crystal & symmetry & case & functional & remark & result \\
\hline
wurtzite GaN & P63mc & interstitial Pt, net spin 0 μB at charge +2 and 1 μB at charge +1 & HISS & other motions may carry the capture; such barriers missed their lab check, and real ones can be far lower & Marcus capture barrier (electron capture at charge +2) 1.11 eV \\
amorphous InGaZnO$_{4}$ (a-InGaZnO$_{4}$) & - & Zn atom (bonded to 4 O; to 5 O without the defect; 2.58 Å from the defect) at an O vacancy (charge 0; the missing O was bonded to 1 In and 3 Zn; nearest metals In at 1.6 Å, Zn at 1.8 Å, Zn at 2.2 Å, Zn at 2.6 Å and In at 3.2 Å) & DFT-r2SCAN & not checked against measurements; a learned potential made the glass; with the core hole its sign may differ & initial-state Zn 1s binding-energy shift (relative to its element's mean in the defect-free film) 0.27 eV; initial-state Zn 1s binding-energy shift (relative to the same atom without the defect) 0.20 eV \\
*BHF$_{2}$ → *BHF + *F over Mo(110) & - & - & r2SCAN+rVV10//rev-vdW-DF2 & the same calculation in rev-vdW-DF2 missed its lab check & activation barrier from the adsorbed reactant 0.33 eV; energy of the transition state relative to the gas-phase reactant -1.09 eV \\
α-cristobalite SiO2(101) with 4.9 single silanols per nm² & - & surface O atom (bonded to Si, and to Ga of the adsorbate; 0.4 Å below the adsorbate-free surface's top heavy atom) beside the adsorbed product of the step Ga-O-H* + HfCl4 → Ga-O-HfCl3* + HCl (earlier: GaMe3 binds at O-H and loses Me as CH4, then H2O replaces the grafted group's Me with OH, releasing CH4 (twice)), coverage 0.61 per nm² & HSE06 ΔSCF on r2SCAN+rVV10 geometries & its lab check passed, but had no case like this; the product may have lower forms & core-level O 1s binding energy (from the vacuum level of the adsorbate-free surface, calibrated to one measured line) 536.89 eV; core-level O 1s binding-energy shift (relative to the substrate's own line) -1.06 eV \\